gas-phase reaction SnCl4 → SnCl3 + Cl
functional: a collision-limit estimate on r2SCAN-D4//PBE0-D3(BJ)
remark: not checked against measurements
log10 of an upper bound on the high-pressure rate constant in s⁻¹ (200 °C): -19.8
log10 of an upper bound on the high-pressure rate constant in s⁻¹ (300 °C): -13.3
log10 of an upper bound on the high-pressure rate constant in s⁻¹ (400 °C): -8.7

gas-phase reaction Ga(tfac)3 → Ga(tfac)2 + tfac, tfac: trifluoroacetylacetonato
functional: a collision-limit estimate on PBE0-D3(BJ)
remark: not checked against measurements
log10 of an upper bound on the high-pressure rate constant in s⁻¹ (200 °C): -20.1
log10 of an upper bound on the high-pressure rate constant in s⁻¹ (300 °C): -12.8
log10 of an upper bound on the high-pressure rate constant in s⁻¹ (400 °C): -7.7